DFT results

[r²SCAN+rVV10] Bi2InS4I (space group C2/m): E_f = -0.56 eV per atom
[an optimally tuned hybrid (PBE-based, with a spin-orbit correction)] TiSnO4 (space group Cmm2): calculated Eg^dir − Eg (optimally tuned hybrid) = 0.00 eV
[r²SCAN+rVV10] HgZnPo2 (space group I-42d): cell volume per atom = 34.3 Å³/atom
[r²SCAN+rVV10] Cs3HoS3 (space group C2/m): cell volume per atom = 39.3 Å³/atom
[GGA-PBEsol] Sr9In5 (space group P4/mmm), wavelength: 555, thickness: 10: lowest plasma energy Ep over electric-field directions = 2.82 eV, second-highest principal plasma energy divided by the highest = 1, optical reflectance for 555 nm light = 54 %, plasmonic FOM (−Re ε/Im ε) at 555 nm = 0.59, CIE L* = 79, color coordinate a* = 3
[r²SCAN] Be3CuMgLi (space group P6_3mc, hexagonal): E_f = -0.01 eV per atom
[r²SCAN+rVV10] potassium hexabromoselenate (space group P4/mnc, tetragonal): E_f = -1.01 eV per atom
[HSE] Bi3LuO6 (space group R3, rhombohedral): calculated smallest valence-to-conduction band separation at the same k-point = 3.39 eV
[r²SCAN] RbMnTe2 (space group I-4m2): root-mean-square Fermi speed ⟨v_F²⟩^(1/2) = 4.11 10⁵ m/s, ω_p²(majority spin) − ω_p²(minority spin) = 4.8 eV²
[HSE] BaTiPoO6 (space group P312): E_f = -2.05 eV per atom
[r²SCAN] Ti4InAlN2 (space group P-3m1): total magnetic moment per atom = 0.00 μB/atom
[r²SCAN+rVV10] Ni2Y2I (space group P-6m2, hexagonal): D_calc = 6.17 g/cm3, ΔE vs. competing phases = 1 meV/atom, cohesive energy Ec = 4.71 eV per atom, density of states at the Fermi energy = 0.86 per eV per atom
[r²SCAN] ScCuSi (space group P-62m): total magnetic moment per atom = 0.00 μB/atom
[r²SCAN] cubic sodium thioantimonate: E_f = -0.94 eV per atom
[r²SCAN+rVV10] Hf2Lu3Cs3S10 (space group Cm, monoclinic) (remark: without LO-TO splitting): highest Γ-point phonon frequency = 326 cm-1
[r²SCAN+rVV10] Hg2BaO2 (space group C2/m, monoclinic): E_f = -1.40 eV per atom
[GGA-PBEsol] Ga2AuMg6 (space group P-62m, hexagonal): total magnetic moment per atom = 0.00 μB/atom
[r²SCAN] LuCs3Ge3O9 (space group Cmcm, orthorhombic): total magnetic moment per atom = 0.00 μB/atom
[r²SCAN] Cu2Al (space group P-62m): calculated Eg = 0.00 eV
[HSE] Sn2Rb2O3 (space group R-3m, rhombohedral): E_f = -1.40 eV per atom
[r²SCAN+rVV10] InPb2AgS4 (space group C2/m, monoclinic): D_calc = 6.94 g/cm3, ΔE vs. competing phases = 31 meV/atom, cohesive energy Ec = 3.62 eV per atom
[HSE] Te7O12F4 (space group P1): calculated smallest valence-to-conduction band separation at the same k-point = 4.41 eV, calculated band gap including spin-orbit coupling = 4.21 eV
[r²SCAN+D4] RhTe6I3 (space group R-3c, rhombohedral): smallest energy separation to the next band among states near the valence band maximum = 0.00 eV, smallest principal effective mass of holes = 0.30 m₀, mh* along the heaviest direction = 1.03 m₀, separation ΔE between the top valence band and the next lower band at the hole band edge = 0.35 eV, magnitude of the exchange splitting of the conduction band edge = 0.00 eV, average effective mass of the heavier carrier = 0.57 m₀
[DD-r²SCANH with spin-orbit coupling] Ca2IBrF2 (space group P4mm, tetragonal): calculated Eg = 6.25 eV
[GGA-PBEsol] Zr3RbC2O2 (space group P3m1, trigonal): calculated Eg = 0.00 eV
[r²SCAN+rVV10] Sn2CsF5 (space group Imm2, orthorhombic): total magnetic moment per atom = 0.00 μB/atom
[HSE] PbBiO2I (space group Cmmm): E_f = -1.07 eV per atom
[r²SCAN] In2SiF6 (space group P-3m1, trigonal): ε∞ (r2SCAN) = 3.23
[r²SCAN+rVV10] LiB2C2 (space group P-3m1): D_calc = 2.11 g/cm3, ΔE vs. competing phases = 264 meV/atom, cohesive energy Ec = 5.96 eV per atom, density of states at the Fermi energy = 0.23 per eV per atom
[r²SCAN] TlNa3F6 (space group P-31c, trigonal) (remark: without LO-TO splitting): highest Γ-point phonon frequency = 465 cm-1
[r²SCAN, for the best-conducting or the mean polarisation] Ag6PdNa (space group Fm-3m, cubic), wavelength: 633, thickness: 10: lowest plasmon resonance energy (max-conductivity or avg. polarization) = 7.67 eV
[r²SCAN+rVV10] Sc(SCN)S (space group P21/m) (remark: without LO-TO splitting): highest Γ-point phonon frequency = 2020 cm-1